Computed values

mBJ run on MgInAlO4 (R3m, rhombohedral), Zn_Mg, substituted fraction x = 1/4 finished: calculated width of the largest electronic gap close to EF = 3.918 eV, calculated gap between the highest occupied and lowest unoccupied levels = 3.918 eV
HSE06@PBE run on ordered Sb2Se1.5Te1.5 (Pm, monoclinic) finished: calculated width of the largest electronic gap close to EF = 0.583 eV, calculated gap between the highest occupied and lowest unoccupied levels = 0.583 eV [experiment: Sb2Se1.5Te1.5 (alloy): optical gap 0.09 eV (optical properties)]
r2SCAN+rVV10 run on ordered Ga0.5Al0.5Sb (Pmc2_1, orthorhombic), Si_Al, substituted fraction x = 1/8 finished: calculated width of the largest electronic gap close to EF = 0.559 eV, calculated gap between the highest occupied and lowest unoccupied levels = 0.000 eV
DFT-LDA run on ZrSiC2 (P3m1, trigonal), v_Si⁰ (site 2 of 2), 32-atom supercell finished: calculated width of the largest electronic gap close to EF = 0.812 eV, calculated gap between the highest occupied and lowest unoccupied levels = 0.812 eV
DFT (PBE) run on rhombohedral K2Sn2O3 (R-3m, rhombohedral) finished: calculated width of the largest electronic gap close to EF = 1.237 eV, calculated gap between the highest occupied and lowest unoccupied levels = 1.237 eV
r2SCAN+rVV10 run on strontium zirconium oxide (Pnma, orthorhombic), Na_Sr, dopant: Na, 25% finished: calculated width of the largest electronic gap close to EF = 4.261 eV, calculated gap between the highest occupied and lowest unoccupied levels = 0.000 eV
r2SCAN meta-GGA run on SrCaOsH6 (F-43m, cubic), Co_Os, substituted fraction x = 1/4 finished: calculated width of the largest electronic gap close to EF = 1.805 eV, calculated gap between the highest occupied and lowest unoccupied levels = 0.000 eV
HSE06 hybrid DFT run on La2TiBiO6 (R3, rhombohedral) (remark: doubtful) finished: calculated width of the largest electronic gap close to EF = 1.655 eV
DFT (PBEsol) run on BaTiO3 (Amm2), neutral O vacancy (next to 1 Ti), under -1.6% of biaxial strain in the (001) plane, 30-atom cell (remark: doubtful: the moment doesn't fit the electron count, so bands are partly filled on this k-mesh) finished: calculated width of the largest electronic gap close to EF = 1.938 eV, calculated gap between the highest occupied and lowest unoccupied levels = 0.000 eV [experiment: undoped BaTiO3 (tetragonal, P4mm): band gap 3.2 eV]
r2SCAN meta-GGA run on GaAlPAs (Pmm2, orthorhombic), Zn_Al, dopant: Zn, 25% finished: calculated width of the largest electronic gap close to EF = 1.269 eV, calculated gap between the highest occupied and lowest unoccupied levels = 0.000 eV
rSCAN run on lithium aluminum disulfide (R3m, rhombohedral), Pb_Al, substituted fraction x = 1/7 finished: calculated width of the largest electronic gap close to EF = 1.843 eV, calculated gap between the highest occupied and lowest unoccupied levels = 0.313 eV
DFT (PBEsol) run on In3Al2GaN6 (P31m, trigonal), Ga_Al⁰, 36-atom supercell finished: calculated width of the largest electronic gap close to EF = 0.703 eV, calculated gap between the highest occupied and lowest unoccupied levels = 0.703 eV